| formula | space group | case | method | remark | result | measured |
|---|---|---|---|---|---|---|
| Na<sub>3</sub>Cl<sub>2</sub>Br | I4/mmm | Vac<sub>Cl</sub><sup>×</sup>, 30-atom supercell, elemental reference states | MACE-MPA-0+D3(BJ) (machine-learned potential) | - | defect formation energy 4.0 eV | - |
| Mg<sub>4</sub>Zn<sub>2</sub>S<sub>3</sub>Te<sub>3</sub> | Cm | - | DFT-PBEsol | - | effective mass of electrons 0.21 m₀ | - |
| NaLaHfZrO<sub>6</sub> | Cm | - | DFT-r2SCAN | - | ΔH<sub>f</sub> -3.6 eV per atom | - |
| Te<sub>3</sub>Se<sub>5</sub> | Pm-3m | - | DFT (LDA) | doubtful: it includes the strain energy of another functional's geometry | ΔH<sub>f</sub> 0.1 eV per atom | - |
| Ti<sub>2</sub>MnCo intermetallic | P4/mmm | (1 1 0) surface, 8.4 Å thick film | DFT-PBE | - | electron work function 4.3 eV | - |
| AgAsO<sub>2</sub> | C2 | - | DFT-PBEsol | - | calculated electronic band gap 2.3 eV | - |
| Sn<sub>2</sub>SiGeO<sub>8</sub> | Pmmm | - | SevenNet-0 (machine-learned potential) | - | arithmetic mean of the Voigt and Reuss shear moduli 101.6 GPa; E<sub>Hill</sub> 261.6 GPa; highest Γ-point phonon frequency of the simulation cell 843.4 cm-1; ν<sub>H</sub> 0.287; polycrystalline P-wave velocity 7.558 km/s; isotropic aggregate V<sub>S</sub> 4.128 km/s | - |
| Te<sub>2</sub>Se | C2 | (1 0 0) surface, 10.8 Å thick film | LDA+SOC | doubtful: it includes the strain energy of another functional's geometry | E<sub>surf</sub> 0.3 J m⁻² | - |
| In<sub>2</sub>SbCl | P-6m2 | - | rev-vdW-DF2 | - | cell volume per atom 39 Å3/atom | - |
| MoO<sub>2</sub>Cl<sub>2</sub> | Pmc2<sub>1</sub> | - | DFT (LDA) | doubtful: it includes the strain energy of another functional's geometry | ΔH<sub>f</sub> -1.7 eV per atom | MoO2Cl2 (phase not stated): formation enthalpy -1.486 eV/atom (298 K) |
| NaLiNb<sub>2</sub>O<sub>6</sub> (sodium lithium niobium oxide) | R3 | - | MACE-MPA-0 (machine-learned potential) | - | Debye characteristic temperature from elastic data 438.8 K | - |
| Nb<sub>2</sub>W<sub>3</sub> intermetallic | I4/mmm | Vac<sub>W</sub><sup>×</sup> (next to 8 W), cell size N<sub>atoms</sub> = 25 | DFT (LDA) | - | electronic DOS in a window of about ±0.4 eV centered on the Fermi energy 0.766 states/eV per atom | - |
| Sb<sub>4</sub>SSe<sub>2</sub>Te<sub>3</sub> | Cm | sheet, 3-layer | r2SCAN+D4 | doubtful | electron affinity χ 4.8 eV | - |
| rock salt CsCl | - | (1 1 0) surface, 22.5 Å thick film | DFT-PBE | - | IP 5.5 eV | CsCl (Pm-3m): ionisation energy 7.71 eV (photoelectric threshold) |
| In<sub>3</sub>AlGaP<sub>5</sub> (indium aluminum gallium phosphide) | Cm | (0 1 0) surface, 6.0 Å thick film | r2SCAN+rVV10 | - | IP 5.6 eV | - |
| antiperovskite Na<sub>3</sub>OBr | - | S<sub>Br</sub>, 1 out of 8 | DFT-PBE | - | M<sub>tot</sub> per cell 0.998 μB; largest atomic spin magnetic moment 0.115 μB | - |
| Ba<sub>2</sub>HfTaO<sub>6</sub> (barium hafnium tantalum oxide) | P4/mmm | Cl<sub>O</sub> (next to 1 Hf and 1 Ta), 1 out of 18 | DFT (LDA) | doubtful: it includes the strain energy of another functional's geometry | substitutional energy 5.2 eV | - |
| ordered Ti<sub>0.5</sub>Zr<sub>0.5</sub>O<sub>2</sub> | P-42<sub>1</sub>m | - | rigid-ion Morse (force field) | - | cell volume per atom 12 Å3/atom | - |
| C40 WSi<sub>2</sub> | - | (0001) surface, 8.9 Å thick film | DFT-PBE | - | average nearest-neighbor distance 2.497 Å; distance between the top and bottom atomic planes of the slab 6.779 Å; minimum nearest-neighbour distance 2.437 Å | - |
| In<sub>5</sub>N<sub>4</sub>As | Imm2 | (1 0 0) surface, 7.3 Å thick film | AM05 | - | calculated electronic band gap 0.5 eV | - |
| As<sub>2</sub>Sb<sub>2</sub>SeTe<sub>5</sub> | - | sheet | DFT-PBEsol | doubtful | electron affinity χ 4.5 eV | - |
| GeSi5 | Imm2 | (100) surface, 5.8 Å film, hydrogen-capped | HSEsol | - | calculated E<sub>g</sub>^dir 2.143 eV | - |
| LaPd<sub>2</sub>Zn intermetallic | P6<sub>3</sub>/mmc | Vac<sub>Zn</sub><sup>×</sup>, cell size N<sub>atoms</sub> = 32 | DFT-PBE | - | electronic DOS in a window of about ±0.4 eV centered on the Fermi energy 0.459 states/eV per atom | - |
| monoclinic CdHg3SeSTe2 | Cm, no. 8 | - | DFT (LDA) | - | K<sub>0</sub> 52 GPa | - |